DFT results

| Formula | Symmetry | Case | Functional | Remark | Result |
|---|---|---|---|---|---|
| Sn3Ge4C | #156 | - | MS2 | - | electronic density of states near the Fermi level (within about 0.4 eV) 0.142 states/eV per atom |
| Zr5Si2As | #69 | Zr-site W (4-fold site), 1 out of 20 | DFT (PBEsol) | - | electronic density of states near the Fermi level (within about 0.4 eV) 0.741 states/eV per atom |
| Ca2IrB | #160 | - | DFT (r2SCAN) | - | electronic density of states near the Fermi level (within about 0.4 eV) 0.559 states/eV per atom |
| TiMoWO9 | P4mm | - | DFT (r2SCAN) | doubtful: two programs disagree under PBEsol | electronic density of states near the Fermi level (within about 0.4 eV) 0.301 states/eV per atom |
| Zr2Ta2AlC3 | #156 | neutral Al vacancy (next to 6 Al and 6 Zr), 48-atom simulation cell | r2SCAN+SOC | - | electronic density of states near the Fermi level (within about 0.4 eV) 0.397 states/eV per atom |
| HfPd6Al | #123 | Pd-site Zn (next to 4 Hf and 8 Pd), 1 out of 24 | BEEF-vdW | - | electronic density of states near the Fermi level (within about 0.4 eV) 0.198 states/eV per atom |
| Hf2Ta3NbC6 | #2 | - | hybrid DFT (HSE06) | - | electronic density of states near the Fermi level (within about 0.4 eV) 0.237 states/eV per atom |
| Ba3Hf2BiO9 | #147 | Ba-site Y (site 2 of 2), 1 out of 9 | DFT (r2SCAN) | doubtful: the average over energy may be far from the value at the Fermi level itself, and can even change the other way | electronic density of states near the Fermi level (within about 0.4 eV) 0.178 states/eV per atom |
| Ti3GeN2 | P63/mmc | - | DFT (r2SCAN) | - | electronic density of states near the Fermi level (within about 0.4 eV) 0.438 states/eV per atom |
| Tl2PdCuF6 | #139 | neutral F interstitial, 30-atom simulation cell | DFT (r2SCAN) | doubtful: the average over energy may be far from the value at the Fermi level itself, and can even change the other way | electronic density of states near the Fermi level (within about 0.4 eV) 0.302 states/eV per atom |
| Pd3Cu5 | #65 | - | DFT (PBEsol) | - | electronic density of states near the Fermi level (within about 0.4 eV) 0.551 states/eV per atom |
| Ag5PdAl9 | #146 | - | optB88-vdW | - | electronic density of states near the Fermi level (within about 0.4 eV) 0.291 states/eV per atom |
| Y4IrTe3 | #65 | Y-site Lu (next to 2 Ir and 4 Te), 1 out of 16 | DFT (PBEsol) | - | electronic density of states near the Fermi level (within about 0.4 eV) 0.614 states/eV per atom |
| MgTi2Nb | #123 | Ti-site vanadium, 1 out of 16 | DFT (r2SCAN) | - | electronic density of states near the Fermi level (within about 0.4 eV) 1.209 states/eV per atom |
| Hf4Nb2TiC7 | #44 | Nb-site vanadium (site 1 of 2), 1 out of 4 | MS-PBEl | - | electronic density of states near the Fermi level (within about 0.4 eV) 0.257 states/eV per atom |
| ZrFeGa | #189 | - | DFT (PBEsol) | - | electronic density of states near the Fermi level (within about 0.4 eV) 0.951 states/eV per atom |
| V9S8 | #1 | neutral vanadium vacancy (site 5 of 9), 34-atom simulation cell | hybrid DFT (HSE06) | doubtful: the average over energy may be far from the value at the Fermi level itself, and can even change the other way | electronic density of states near the Fermi level (within about 0.4 eV) 0.399 states/eV per atom |
| Ti2Pt2Se7Te | #6 | Pt-site Ga (next to 5 Se and 1 Te), 1 out of 4 | DFT (PBEsol) | - | electronic density of states near the Fermi level (within about 0.4 eV) 0.472 states/eV per atom |
| L12 TiPd3 | #221 | Ti-site W, 1 out of 8 | optB88-vdW | - | electronic density of states near the Fermi level (within about 0.4 eV) 1.065 states/eV per atom |
| TiCu2Ge | #123 | Ge-site Si, 25% Si substitution | optB86b-vdW | - | electronic density of states near the Fermi level (within about 0.4 eV) 0.577 states/eV per atom |
| PdCo3SiGe3 | #8 | Pd-site Pt, 1 out of 4 | vdW-DF3-opt1 | - | electronic density of states near the Fermi level (within about 0.4 eV) 0.581 states/eV per atom |
| BaCo2N2 | #140 | - | WC | - | electronic density of states near the Fermi level (within about 0.4 eV) 0.287 states/eV per atom |
| BaCaLa2Rh | #123 | neutral Ba vacancy, 30-atom simulation cell | DFT (r2SCAN) | - | electronic density of states near the Fermi level (within about 0.4 eV) 0.992 states/eV per atom |
| Sr2Zn2In3Ga3 | #5 | - | r2SCAN+SOC | - | electronic density of states near the Fermi level (within about 0.4 eV) 0.306 states/eV per atom; enthalpy of mixing ΔH_mix from the I4mm end members SrZnIn3 and SrZnGa3 28.42 meV per atom |
| Y2Sc2Ge2N | #139 | - | DFT (PBEsol) | - | electronic density of states near the Fermi level (within about 0.4 eV) 0.617 states/eV per atom |
| CaMgPt2Al2 | P-3m1 | In substituting for Al, 1 in 12 | MS2 | - | electronic density of states near the Fermi level (within about 0.4 eV) 0.366 states/eV per atom |
| TiTaB3 | Cmcm | neutral B vacancy (site 3 of 3), 50-atom cell | hybrid DFT (HSE06) | - | electronic density of states near the Fermi level (within about 0.4 eV) 0.146 states/eV per atom |
| Mg3Y3PdCuGa | #143 | neutral Ga-on-Mg antisite, 27-atom simulation cell | DFT (r2SCAN) | - | electronic density of states near the Fermi level (within about 0.4 eV) 0.653 states/eV per atom |
| NpSi2 (neptunium disilicide) | #15 | - | DFT (r2SCAN) | - | electronic density of states near the Fermi level (within about 0.4 eV) 0.796 states/eV per atom; maximum site-projected spin moment 3.692 μ_B |
| Sc4AsSb3 | #65 | - | DFT (PBEsol) | - | electronic density of states near the Fermi level (within about 0.4 eV) 0.215 states/eV per atom |
| Mo2VSnS8 | #156 | - | vdW-DF-cx | - | electronic density of states near the Fermi level (within about 0.4 eV) 0.206 states/eV per atom; spin polarisation in the vicinity of the Fermi level -21.21 %; maximum site-projected spin moment 0.776 μ_B |
| ZrTi6N7 | #166 | N-site F (site 1 of 4), 14.3% F substitution | DFT (PBEsol) | - | electronic density of states near the Fermi level (within about 0.4 eV) 0.482 states/eV per atom |